Simulation summary

Y<sub>3</sub>Sc<sub>3</sub>Al<sub>2</sub>N<sub>8</sub> (R3m, no. 160) | DFT-HSE06 | calculated E<sub>gap</sub> 1.06 eV
HfSSe (P6<sub>3</sub>mc, no. 186), uniaxial strain ∥ [1-100]: -0.75% | MS0 | calculated E<sub>gap</sub> 0.98 eV
AlB2-type ZrB2 (P6/mmm), +1% uniaxial strain along [0001] | MS-PBEl | calculated E<sub>gap</sub> 0.00 eV
CTe<sub>2</sub> (carbon ditelluride) (P4<sub>2</sub>/mnm, no. 136) | HSE06+D3 | calculated E<sub>gap</sub> 1.67 eV
Ni<sub>5</sub>LiP (P4/mmm, no. 123), uniaxial ε_[110] = +4.5%, ε<sub>⊥</sub> = 0 | DFT-PBEsol | calculated E<sub>gap</sub> 0.00 eV
In<sub>7</sub>Te (Fm-3m, no. 225), uniaxial ε_[110] = +1.5%, ε<sub>⊥</sub> = 0 | DFT-PBEsol | calculated E<sub>gap</sub> 0.00 eV
Ba<sub>2</sub>Mg<sub>4</sub>CoPt (Amm2, no. 38), Amm2 chemical order, 44% hetero-pairs | DFT-r2SCAN | calculated E<sub>gap</sub> 0.00 eV
Lu2CCl2 (R-3m), -1% uniaxial strain along [1-100] | HSE06+D3(BJ) | calculated E<sub>gap</sub> 1.66 eV